Calculated properties

* exchange reaction MoF₆(g) + SiCl₄(g) → MoClF₅(g) + SiCl₃F(g): PBE0-D3(BJ)//ωB97X-D3(BJ) (remark: not checked against measurements) singlet TS enthalpy relative to isolated reactants (T = 298 K) 119.9 kJ/mol
* K3Au5Tl in Imma, r2SCAN structure, axes a < c < b: DFT (PBEsol) G/A (ballistic) across (001) 0.174 ×10¹⁵ S/m², G/A (ballistic) across (100) 0.223 ×10¹⁵ S/m², G/A (ballistic) across (010) 0.158 ×10¹⁵ S/m², G/A (ballistic) across (110) 0.221 ×10¹⁵ S/m², G/A (ballistic) across (101) 0.208 ×10¹⁵ S/m², G/A (ballistic) across (011) 0.169 ×10¹⁵ S/m²
* bare silicon (001) wafer surface, 2×1 reconstructed, reaction Si3H8(g) → Si2H5* + SiH3* (dissociative adsorption; the two halves go to facing atoms of two dimer rows) at whichever two nearby dimer atoms give the lowest path (bare Si and bare Si), surface cell area 2.36 nm²: transition-state theory on rev-vdW-DF2//r²SCAN+rVV10 (remark: r2SCAN+rVV10 missed its lab check on barriers; a lower path may exist; a state with two lone dangling bonds may have a lower, spin-polarized form; its electronic state is in doubt) log10[k(800 °C)/s⁻¹], starting from the adsorbed state 7.6, log10[k(1000 °C)/s⁻¹], starting from the adsorbed state 8.5
* c-BN, Zn at the B position, charge -1, no free-carrier scattering: HSE06 (partly with r²SCAN force constants) + T-matrix and Boltzmann transport (remark: the same calculation in r2SCAN missed its lab check on dopants that give free carriers; the defect's scattering is probably a little low) lattice thermal conductivity at 300 K for a defect concentration of 1 × 10¹⁷ cm⁻³ 900 W/m-K, lattice thermal conductivity (LTC) with 1 × 10^18 defects/cm^3 at T = 300 K 867 W/m-K, lattice heat conductivity for 1 × 10¹⁹ defects per cubic centimeter at 300 K 716 W/m-K, 300 K lattice thermal conductivity at a defect density of 1E20 cm-3 372 W/m-K, κ_lat(300 K) at a defect concentration of 1×10²¹ cm⁻³ 115 W/m-K
* reaction MoCp2(NH)* → MoCp2* + NH* on Mo/N-terminated β-Mo2N(001): harmonic transition-state theory on RPBE//rev-vdW-DF2 (remark: the barrier may be far too high, as the path may not begin at the reactant's lowest pose) log₁₀(k_−1/s⁻¹), reverse step, per site with θ = 1 for each reacting adsorbate, T = 300 °C 2.9
* gaseous InH2(AsH3), name: (arsine)dihydridoindium: binary-encounter-Bethe (BEB) theory on Hartree-Fock orbitals with an ωB97M-V threshold (remark: not checked against measurements) k_ion (Maxwellian electrons, kBT = 2 eV) 1.1e-15 m³/s, k_ion (Maxwellian electrons, kBT = 3 eV) 5.3e-15 m³/s, k_ion (Maxwellian electrons, kBT = 5 eV) 2.3e-14 m³/s, k_ion (Maxwellian electrons, kBT = 10 eV) 9.3e-14 m³/s
* TiCl₄(ads) + AlH₂(ads) → AlH₂Cl(ads) + TiCl₃(ads) on Al-terminated γ-TiAl(110): rev-vdW-DF2 length of the breaking Ti-Cl bond in the transition state 3.50 Å, Cl–Al distance in the transition state, forming bond 2.30 Å, abs(ν_imag) at the TS, rigid slab 51 1/cm, net adsorbate charge at the transition state from Bader analysis -2.14 e, ZPE difference between transition state and initial state -0.01 eV
* P42/nmc-phase Hf₀.₅Zr₀.₅O₂ whose cation sites are 6.25% Cd and whose O sites are 3.12% vacant, the vacancies compensating the dopant, relaxed lattice parameters and positions (zero stress), one Hf₁₅Zr₁₅Cd₂O₆₂ SQS, no configurational averaging: r²SCAN+rVV10 (remark: the tetragonal cell is distorted, and is tetragonal only on average) cell volume normalised by the number of cation sites 33.49 Å^3